First-principles data

With r2SCAN with HSE06 band edges, we obtain for a-ZrO2 with a crystalline Hf3AlN4 overlayer, interfacial oxygen 2 nm⁻² (remark: a learned potential made the glass; doubtful) a hole barrier of 4.377 eV.
With r2SCAN with HSE06 band edges, we obtain for Ti3Sb on amorphous HfSiO4 (remark: a learned potential made the glass; doubtful) a hole barrier of 4.871 eV.
With r2SCAN with hybrid band edges, we obtain for a-Y0.6Ga0.4O0.91N0.39 on top of 4H-SiC (remark: a learned potential made the glass) a hole barrier of 0.851 eV.
With r2SCAN with HSE06 band edges, we obtain for a-Al2O3 with an AgNi overlayer (remark: a learned potential made the glass; doubtful) a hole barrier of 4.313 eV.
Calculations on amorphous Al0.6Hf0.4O1.46N0.16 on GaN with r2SCAN with hybrid band edges (remark: a learned potential made the glass) yield a hole barrier of 0.717 eV.
Calculations on a-HfO2 with a crystalline Zr3AlN4 overlayer, interfacial oxygen 7 nm⁻² with r2SCAN with HSE06 band edges (remark: a learned potential made the glass; doubtful) yield a hole barrier of 3.542 eV.
Calculations on a-Hf0.9Nb0.1O2.05 on top of 4H-SiC with r2SCAN with hybrid band edges (remark: a learned potential made the glass) yield a hole barrier of 1.99 eV.
Calculations on a-Al0.8Ca0.2O1.4 on top of GaN with r2SCAN with hybrid band edges (remark: a learned potential made the glass) yield a hole barrier of 1.292 eV.